α-Si3N4, Pd interstitial
functional: DD-RSH-CAM
remark: a lower state may be missing; a further charge may be stable; this method missed its lab check
most positive stable charge state: 2 e

α-AlF3 (R-3c), Ru on Al's site
functional: r2SCAN with HSE06 band edges
remark: a further charge may be stable
most positive stable charge state: 2 e
lowest stable net charge: -1 e

3R-MoS2 (R3m), interstitial Al
functional: DFT-HSE06
remark: a charge may not be stable; a lower state may be missing; this method missed its lab check
most positive stable charge state: 3 e

4H-SiC (P63mc), N on C's site, on the 2b site with 4 Si neighbours at a mean 1.88 Å
functional: r2SCAN with HSE06 band edges
remark: this method missed its lab check
most positive stable charge state: 1 e
lowest stable net charge: 0.00 e

zinc-blende Ge0.5Si0.5, F atom occupying a Ge lattice site
functional: DD-RSH-CAM
most positive stable charge state: 1 e
lowest stable net charge: -1 e

h-BN, Pt atom occupying a B lattice site
functional: DFT-HSE06
most positive stable charge state: 1 e
lowest stable net charge: -3 e

wurtzite BeO (P63mc), N on O's site
functional: r2SCAN with HSE06 band edges
remark: a charge may not be stable; the carriers may be the host's own; this method missed its lab check
most positive stable charge state: 4 e

alpha-Al2O3 (R-3c, No. 167), P interstitial
functional: r2SCAN with HSE06 band edges
remark: a lower state may be missing
most positive stable charge state: 5 e
lowest stable net charge: -3 e

2H-MoSe2 (P63/mmc, No. 194), P atom occupying a Se lattice site
functional: r2SCAN+rVV10 with HSE06 band edges
remark: this method missed its lab check
most positive stable charge state: 0.00 e
lowest stable net charge: -1 e

As2Se3 (C2/m, No. 12), O atom occupying a Se lattice site, 4i Wyckoff site, 3 As neighbours, mean distance 2.64 Å
functional: DFT-HSE06
remark: a lower state may be missing; this method missed its lab check
most positive stable charge state: 0.00 e
lowest stable net charge: -2 e

CuAu-ordered Ga0.5Al0.5As (P-4m2, No. 115), Si interstitial, alloy with an ordered atomic arrangement
functional: DFT-HSE06
remark: a further charge may be stable; a charge may not be stable; a lower state may be missing; the guest may have taken a host atom's site; this method missed its lab check
most positive stable charge state: 4 e

cubic AlSb, O atom occupying a Sb lattice site
functional: r2SCAN+rVV10 with HSE06 band edges
remark: this method missed its lab check
most positive stable charge state: 1 e
lowest stable net charge: -1 e

GaSb-I, Ta atom occupying a Ga lattice site
functional: DD-RSH-CAM
remark: a charge may not be stable; a further charge may be stable
most positive stable charge state: 0.00 e
lowest stable net charge: -4 e

zinc-blende InAs (F-43m, No. 216), Sn atom occupying an As lattice site
functional: DFT-HSE06
remark: a charge may not be stable; this method missed its lab check
most positive stable charge state: 1 e
lowest stable net charge: -1 e

GaInZnO4 (R3m, No. 160), Ba atom occupying a Ga lattice site
functional: DD-RSH-CAM
remark: a lower state may be missing; the carriers may be the host's own; a charge may not be stable; a further charge may be stable; this method missed its lab check
most positive stable charge state: 1 e

A-type La2O3, Pt interstitial
functional: r2SCAN with HSE06 band edges
remark: a further charge may be stable; a lower state may be missing
most positive stable charge state: 4 e
lowest stable net charge: 0.00 e

wurtzite AlN, Na interstitial
functional: DD-RSH-CAM
remark: a lower state may be missing; a further charge may be stable; this method missed its lab check
most positive stable charge state: 1 e
lowest stable net charge: 0.00 e

single C-for-N substitution in a free-standing monolayer of beta-ZrNCl
functional: dielectric-dependent range-separated hybrid r2SCAN
remark: a further charge may be stable
maximum stable charge state: 2 e
lower end of the range of stable charges: -1 e

trigonal Te, Al interstitial
functional: DD-RSH-CAM
remark: a charge may not be stable; a lower state may be missing; a further charge may be stable; this method missed its lab check
most positive stable charge state: 3 e

α-GeSe (Pnma, No. 62), O atom occupying a Se lattice site
functional: DD-RSH-CAM
remark: a charge may not be stable; a further charge may be stable
most positive stable charge state: 0.00 e
lowest stable net charge: -2 e

ordered Hf0.5Zr0.5O2 (P21, No. 4), As atom occupying a Hf lattice site, alloy with an ordered atomic arrangement
functional: DFT-HSE06
remark: this method missed its lab check
most positive stable charge state: 1 e
lowest stable net charge: -1 e

wurtzite CdSe, W interstitial
functional: r2SCAN+rVV10 with HSE06 band edges
remark: a lower state may be missing; a further charge may be stable
most positive stable charge state: 3 e
lowest stable net charge: 1 e

ScAl7N8 (Cm), interstitial B, an ordered alloy
functional: r2SCAN with HSE06 band edges
remark: a lower state may be missing; a further charge may be stable
most positive stable charge state: 3 e

polar orthorhombic HfO2 (Pca21, No. 29), C atom occupying a Hf lattice site
functional: r2SCAN with HSE06 band edges
remark: a further charge may be stable; the carriers may be the host's own; a charge may not be stable
most positive stable charge state: 4 e

Si substituting for Mo in free-standing monolayer 2H-MoTe2
functional: DFT-HSE06
maximum stable charge state: 1 e
lower end of the range of stable charges: -1 e

cubic SrTiO3 (Pm-3m), interstitial Cr
functional: r2SCAN with HSE06 band edges
remark: a lower state may be missing; a further charge may be stable
most positive stable charge state: 6 e
lowest stable net charge: 1 e

B-Ta2O5 (C2/c, No. 15), Cr atom occupying a Ta lattice site
functional: r2SCAN with HSE06 band edges
remark: a further charge may be stable; this method missed its lab check
most positive stable charge state: 1 e
lowest stable net charge: -2 e

ordered Ga0.125Al0.875N (Cm, No. 8), C atom occupying a Ga lattice site, alloy with an ordered atomic arrangement
functional: DFT-HSE06
remark: this method missed its lab check
most positive stable charge state: 1 e
lowest stable net charge: -1 e

rhombohedral NbLiO3 (R3c, No. 161), Si atom occupying an O lattice site
functional: r2SCAN with HSE06 band edges
remark: a further charge may be stable
most positive stable charge state: 6 e
lowest stable net charge: 0.00 e

tetragonal perovskite TiPbO3, Zn atom occupying a Ti lattice site
functional: DD-RSH-CAM
remark: a further charge may be stable
most positive stable charge state: 0.00 e
lowest stable net charge: -2 e

α-quartz SiO2 (P3221), interstitial F
functional: DD-RSH-CAM
remark: a lower state may be missing; the guest may have taken a host atom's site; this method missed its lab check
most positive stable charge state: 1 e

B-Nb2O5 (C2/c), Ga on Nb's site
functional: DD-RSH-CAM
remark: a further charge may be stable
most positive stable charge state: 0.00 e
lowest stable net charge: -2 e